DFT results

- NiAs-type AuSn, +0.5% uniaxial strain along [0001]: rev-vdW-DF2 (remark: without LO-TO splitting) highest optical phonon frequency at Γ 149 cm⁻¹
- SrCu (R-3m): HISS+SOC calculated band gap 0.00 eV
- Nb3MoAl2C2 (P3m1): PBEsol lowest optical-branch frequency at the BZ center (negative for an imaginary mode) 84.04 cm⁻¹, basal-plane ρe-ph at 300 K 13.26 μΩ·cm, EPC constant λ 0.330, electron mean free path λ (300 K) 8.283 nm
- trigonal Nb2Os intermetallic (P-3m1): HSE06 cell volume per atom 16.3 Å^3/atom
- rhombohedral In3GaS4 (indium gallium sulfide) (R3m): MACE-MPA-0+D3(BJ) (machine-learned potential) E_f -0.62 eV atom⁻¹
- In3AlP3Bi (Cm): PBEsol Hill shear modulus 23.80 GPa, Young's modulus E in the Hill approximation 62.89 GPa, polycrystalline Poisson's ratio ν (Hill average) 0.321, polycrystalline longitudinal sound velocity 4.148 km/s, transverse acoustic velocity vT in polycrystalline form 2.128 km/s, θD^el 237.7 K
- Cr3WSi8 (C222): SevenNet-l3i5 (machine-learned potential) (remark: doubtful: the cell and its end members may not have kept one structure) ΔE_mix vs. Fddd CrSi2 and Fddd WSi2 24.71 meV per atom
- rhombohedral Al2As3In3P2 (R3m): rev-vdW-DF2 (remark: doubtful: it includes the strain energy of another functional's geometry) E_f -0.30 eV atom⁻¹
- rhombohedral CdO (cadmium oxide) (R3m): LDA (remark: doubtful: it includes the strain energy of another functional's geometry) E_f -1.15 eV atom⁻¹ [lab value: CdO (monteponite, Fm-3m): formation enthalpy = -258.2 kJ/mol]
- tetragonal LaCuBi2 intermetallic (P4/nmm): PBEsol calculated band gap 0.00 eV
- Ga3SbNAs3 (Pmm2): r²SCAN cell volume per atom 21.5 Å^3/atom
- trigonal Al2As2InSb (P3m1): r²SCAN electron effective mass m* 0.09 m₀
- trigonal PtS3TeZr (P3m1): r²SCAN+D3(BJ) (remark: without LO-TO splitting) highest optical phonon frequency at Γ 329 cm⁻¹
- monoclinic V3IrRh2 intermetallic (C2/m): OFR2 cell volume per atom 13.4 Å^3/atom
- hexagonal InLuZn intermetallic (P-62m): HSE06 E_f -0.44 eV atom⁻¹
- triclinic AsCdGe2P3Zn (P1), on the lattice of ZnCdSi2P3As: HISS calculated band gap 2.03 eV